Calculated properties

According to HSE06 hybrid DFT, Ca_Ba (7-fold site) in orthorhombic barium orthosilicate (Pnma) (substituted fraction x = 1/8) (remark: doubtful: it includes the strain energy of another functional's geometry) has a substitution energy E_sub of 0.0 eV.
According to HSE06 hybrid DFT, Ge_i^{0} in Ge7 V10 (P-31m) (supercell of 34 atoms, under vanadium-rich conditions) (remark: doubtful: it includes the strain energy of another functional's geometry) has a defect formation enthalpy ΔHf of 1.8 eV.